Compound	Symmetry	Functional	Formation enthalpy [eV atom⁻¹]
Heusler MnIr2Ga	-	PET-OMat-S (machine-learned potential)	-0.37
ZrCu5	F-43m	SCAN+rVV10	-0.16
Ra2Mg4Se3S3	C2	PET-MAD-S 1.6 (machine-learned potential)	-1.83
CdGa4Bi4Te	R3m	MACE-MPA-0 (machine-learned potential)	-0.08
Fr3CsAt4	Im-3m	SCAN+rVV10	-1.72
ZrTiPdPtSi2	I212121	PET-OMat-S (machine-learned potential)	-0.83
Ti3TaC2	R-3m	r2SCAN	-0.74
Cd2Sn2PSb3	C2	TM	0.04
LaTi2CoIr	Cmcm	BEEF-vdW	-0.51
SrPbF6	Fm-3m	r2SCAN	-2.91
Ta2Pd	Fmmm	MS-PBEl	-0.26
Hg4S3Te	Pmn21	PET-OMat-S (machine-learned potential)	-0.12
Hf3Mo2WN6	R32	BEEF-vdW	-0.79
Mg4Zn3O7	I4/mmm	r2SCAN	-2.40
In4Al3P7	R3m	HSE06	-0.48
YNi4Si	Cmmm	PET-OMat-S (machine-learned potential)	-0.61